{"formula": "Ca2Mn(AsO4)2·2H2O", "sg": "#14", "xc": "r²SCAN+U", "bulk modulus K [GPa]": 77}